Simulation summary

RPBE-D3//r2SCAN+rVV10 gives NF3 adsorbed on bare bixbyite-structured In2O3(111) (coverage 0.56 per nm², reacted: split into NO (with O from the surface, on O) and 3 × F (on In), 3 F-N bonds opened) (remark: not checked against measurements; other products may be lower) a reactive adsorption energy from the gas (negative if exothermic) of -5.56 eV.

r2SCAN+rVV10 gives atomic N adsorbed on hydroxylated monoclinic HfO2(-111), with 2.3 terminal OH, 2.3 bridging OH and 2.3 H2O per nm² (coverage 0.76 per nm², reacted: NOH2 (with H2O from the surface, on Hf)) (remark: not checked against measurements; other products may be lower) a reactive adsorption energy from the gas (negative if exothermic) of -1.92 eV.

RPBE-D3//r2SCAN+rVV10 predicts that H2S adsorbed on bare rutile SnO2(110) (coverage 0.78 per nm², reacted: split into SH (on Sn) and H (on O), 1 S-H bond opened) (remark: not checked against measurements; depends on the slab's thickness) has a reactive adsorption energy from the gas (negative if exothermic) of -1.74 eV.

HSE06-D3//r2SCAN+rVV10 predicts that HF/β-Si3N4(0001) with 6.0 Cl nm⁻² and 6.0 NH nm⁻² (coverage 0.67 per nm², reacted: split into F (on Si) and HCl (with Cl from the surface, unbound), 1 F-H bond opened) (remark: not checked against measurements; other products may be lower) has a reactive adsorption energy from the gas (negative if exothermic) of -0.69 eV.